{"compound": "t-ZrO₂ (100) slab in vacuum (P42/nmc, 8 cation layers)", "system": "HF adsorbed on both surfaces at 3 per 37 Å² each, indexed to lattice parameters 3.6, 3.6 and 5.2 Å", "method": "r²SCAN+rVV10", "remark": "not checked against measurements; it may have no barrier to the lower form; sensitive to the arrangement of H; only metastable; the k-mesh can miss a band edge", "ionisation energy (face with the higher vacuum level) [eV]": 7.77, "ionisation energy (face with the lower vacuum level) [eV]": 7.44, "electron affinity (face with the higher vacuum level) [eV]": 3.47, "electron affinity (face with the lower vacuum level) [eV]": 3.13, "calculated band gap (counting any surface states) [eV]": 4.3}
{"compound": "freestanding (100)-oriented antipolar Pbca Hf₀.₅Zr₀.₅O₂ thin film with a thickness of 7 cation layers", "system": "indices defined for lattice constants 10.0, 5.2, 5.1 Å, hafnium and zirconium occupying alternate planes, nothing adsorbed", "method": "one-shot HSE06 on r²SCAN+rVV10 orbitals and geometries", "remark": "this method missed its lab check; the k-mesh can miss a band edge", "ionisation energy (from the bulk band edge, face with the higher vacuum level) [eV]": 8.67, "ionisation energy (from the bulk band edge, face with the lower vacuum level) [eV]": 8.53}
{"compound": "a free-standing (101) film of 8 cation layers cut from polar orthorhombic (Pca21) HfO2", "system": "polar axis c, at +3% biaxial strain, bare", "method": "one-shot HSE06 on r²SCAN+rVV10 orbitals and geometries", "remark": "not checked against measurements; it may have no barrier to the lower form; only metastable; the k-mesh can miss a band edge", "ionisation energy (polarization's positive face) [eV]": 5.79, "ionisation energy (polarization's negative face) [eV]": 7.24, "electron affinity (polarization's positive face) [eV]": 1.55, "electron affinity (polarization's negative face) [eV]": 3.00, "calculated band gap (counting any surface states) [eV]": 4.2}